Crystal & Space group & Case & Functional & Remark & Result \\
\hline
gaseous GaEt3(NCMe) & - & NCMe: acetonitrile & PBE0-D3(BJ) & - & permanent dipole moment 6.54 D; HOMO eigenvalue -6.07 eV; calculated ΔE_HOMO-LUMO 5.34 eV; zero-point vibrational correction 631.1 kJ mol⁻¹; standard entropy S° at 298 K 550 J/(mol K); ω of the strongest IR band (harmonic) 3017 cm-1 \\
the reaction Zn(C2H5)(acac)* → Zn(C2H5)* + acac* on Rh(111) & - & acac: acetylacetonate & r2SCAN+rVV10//rev-vdW-DF2 & this method puts whole depositions too far uphill; the slab's lower magnetic state isn't used & surface reaction energy ΔE, each adsorbate in its own cell 0.21 eV \\
amorphous In-Zn oxide (In:Zn = 1:3) & - & O atom (neighbours Zn at 1.89 Å (which has 4 O), Zn at 2.07 Å (5 O), In at 2.10 Å (6 O), In at 2.42 Å (6 O); 2.61 Å from the defect) at interstitial H (charge -1; as H on metal; nearest metals Zn at 1.6 Å, Zn at 1.9 Å, In at 2.9 Å, Zn at 3.0 Å and Zn at 3.0 Å) & HSE06 on r2SCAN geometries & such values missed their lab check; a learned potential made the glass; usually not the lowest form at this charge & nuclear quadrupole coupling constant C_Q of ¹⁷O 2.50 MHz; EFG asymmetry parameter η 0.42 \\
tetragonal ZrO2:Ga,Ta (P42/nmc, 6.25% Ga and 6.25% Ta relative to all cations) & - & relaxed lattice parameters and positions (zero stress), one Zr28Ga2Ta2O64 SQS, no configurational averaging & LDA & the same calculation in r2SCAN+rVV10 missed its lab check & energy referenced to the polar Pca21 structure -7.1 meV per formula unit \\
tetragonal BaTiO3 & - & As-on-Ba substitution (AsBa) & r2SCAN & the perfect host is probably unstable at 0 K & nearest-neighbor As-O distance (charge state +3) 1.77 Å; As dopant offset from the lattice site at q = +3 1.37 Å; nearest-neighbor As-O distance (charge state +2) 1.85 Å; As dopant offset from the lattice site at q = +2 1.12 Å; nearest-neighbor As-O distance (charge state +1) 1.83 Å; As dopant offset from the lattice site at q = +1 0.95 Å \\
Ruddlesden-Popper-type Ba2TiO4 & - & stress-free, space group Cmcm, the ideal Ruddlesden-Popper cell's axes a ≤ b & r2SCAN+rVV10 & this method missed its lab check; functionals give different space groups & soft-mode wavenumber along a 116 cm-1; b-axis soft-mode frequency 116 cm-1; soft-mode frequency (E ∥ c) 190 cm-1; ratio of the soft-mode dielectric strength to the ionic permittivity along a 0.62; relative contribution of the soft mode to the lattice dielectric constant along b 0.62; soft-mode dielectric strength normalised to the sum over all polar phonons (E ∥ c) 0.49 \\
second transition state in the aqueous cleavage of the Si-N bond of Si(NH2)(OH)2-N(SiH3)2 (a cluster model of silicon nitride) by F⁻ & - & 3 further explicit waters, etchant at 1 mol/L, associative path; at this point: Si-N breaks & ωB97M-V/SMD//B3LYP-D4 & - & Wiberg bond order (WBO) of the silicon–nitrogen bond to the leaving group 0.21; intrinsic atomic orbital partial charge on the central silicon atom 1.88 e; IAO-derived partial atomic charge on the N being displaced -1.36 e \\
interstitial H in amorphous InGaZnO4 (cooled at 270 K/ps) & - & - & HSE06 (relaxed in HSE06) & a learned potential made the glass; not checked against measurements; the RPA puts such levels lower in energy & between-sample standard deviation of the +1/-1 thermodynamic transition level, with each charge state at its energetically most favorable site and the -1 state restricted to the hydride 0.13 eV \\
the gas-phase dissociation Mo(PhEt)2 → Mo(PhEt) + PhEt & - & PhEt: ethylbenzene & PBE0-D3(BJ)//ωB97X-D3(BJ) & not checked against measurements & bond strength (BDE, 0 K) 3.64 eV \\
anatase TiO2 supercell of 8 formula units with 2 Ti replaced by Sc and 1 O vacancy & - & energetically preferred among sampled configurations, mechanically free, P1 structure & PBEsol & not checked against measurements; the anatase cell is probably only metastable; the anatase cell is partly reconstructed & frequency of the lowest optical mode at Γ in the 23-atom cell without LO-TO splitting 74 cm-1; highest zone-centre optical phonon frequency in the 23-atom cell without LO-TO splitting 927 cm-1 \\
amorphous 1:2:1 indium-gallium-zinc oxide & - & O atom (bonded to 1 In and 2 Ga at 1.87 to 2.13 Å), defect-free quenched configuration #1 & r2SCAN with semicore states & such values missed their lab check; a learned potential made the glass & nuclear quadrupole coupling constant C_Q of ¹⁷O 6.97 MHz \\
clean (110) surface of NiAl & - & W atom (bonded to 6 F, and to Ni of the surface) of intact adsorbed WF6, surface coverage 1.08 nm⁻² & RPBE ΔSCF on r2SCAN+rVV10 geometries & not checked against measurements; partly dissociated, with a bond stretched by over 18%; may be in another magnetic state; at best metastable, as a reacted form is lower; less sure for a transition metal in a compound & shift in W 4f7/2 core ionisation energy (binding energy plus adsorbate-free surface work function) relative to tungsten attached to 6 F in WF6 gas -6.83 eV \\
the gas-phase reaction Ti(N(CH3)2)4 + cyclo[NHSiH2NHSiH2] → Ti(cyclo[NSiH2NHSiH2])(N(CH3)2)3 + HN(CH3)2 & - & second reactant: a molecular model of a silazane ring of two Si; surface modeled: silicon nitride & ωB97M-V//ωB97X-D3(BJ) & not checked against measurements; a structure keeps a stray imaginary mode & enthalpy of activation at 298 K (singlet pathway, from separated reactants) 30.4 kJ mol⁻¹ \\
gas-phase reaction WOCl4 → WCl4 + O & - & - & a collision-limit estimate on PBE0-D3(BJ) with Lindemann falloff & not checked against measurements & upper-limit log10 k (k in s⁻¹) at 300 °C with 100 Pa of N2 as bath gas -34.0 \\
NbB2 & P6/mmm & vacancy-mediated Co diffusion, Nb-site substitutional–vacancy pair, vacancy also on the Nb site & PBEsol on r2SCAN geometries & not checked against measurements & binding energy of the solute–vacancy pair (positive values mean binding) -0.01 eV \\
alpha-quartz SiO2 & P3221 & interstitial F next to interstitial H, charge 0, atom: O with 1 H at 0.97 Å and 1 Si at 1.65 Å, 1.0 Å from the defect & r2SCAN & - & ground-state partial charge on oxygen from Bader analysis -1.50 e; Δq_Bader(O) relative to the pristine bulk 0.12 e \\